Computed values

When O added to a regular As-As bond near the interface of Al₂O₃ on the As-terminated (001) face of GaAs (1.0 Å into the GaAs from interface 1, the upper As-terminated (001) face of GaAs against Al2O3) is calculated with TASK (remark: one site in one model; one charge is only metastable; the passivant doesn't stay bonded at the defect; the defect moves or rebonds away from this site; includes a wider rearrangement of the stack; the same calculation in HSE06 missed its lab check), the energy of the +2/0 transition level relative to the valence-band edge of GaAs is -0.32 eV and the energy of the +1/0 transition level relative to the valence-band edge of GaAs is -1.22 eV.
We ran HISS on H_i near the interface of In₀.₅Ga₀.₅P grown pseudomorphically on GaAs(001) (5.3 Å into the In0.5Ga0.5P from interface 1, bonded to 1 P at charge +1, bonded to 1 Ga at charge -1) (remark: one site in one model; a metastable level in HSE06; its depth differs with its charge; the same calculation in HSE06 missed its lab check) and found that its energy of the +1/0 transition level relative to the valence-band edge of GaAs is 1.51 eV and its energy of the 0/-1 transition level relative to the valence-band edge of GaAs is 0.65 eV.
We ran DFT-HSE06 on H_i near the interface of Al₀.₂₅Ga₀.₇₅As grown pseudomorphically on GaAs(001) (5.6 Å into the Al0.25Ga0.75As from interface 1, bonded to 1 As + 1 Ga at charge +1, bonded to 1 Al at charge -1) (remark: one site in one model; a metastable level; its depth differs with its charge; this method missed its lab check) and found that its energy of the 0/-1 transition level relative to the valence-band edge of GaAs is 0.12 eV, its conduction band minimum of GaAs minus the (0/-1) charge transition level is 1.12 eV, its energy of the 0/-1 transition level relative to the valence-band edge of Al₀.₂₅Ga₀.₇₅As is 0.26 eV and its conduction band minimum of Al₀.₂₅Ga₀.₇₅As minus the (0/-1) charge transition level is 1.31 eV.
When oxygen vacancy (V_O) in the vicinity of the HfO₂/GaAs(110) interface (2.0 Å into the amorphous HfO2 from interface 1, the upper (110) face of GaAs against HfO2, at a site bonded to 3 Hf) is calculated with HISS (remark: one site in one model; the same calculation in HSE06 missed its lab check), the energy of the +1/0 transition level relative to the valence-band edge of GaAs is 0.68 eV.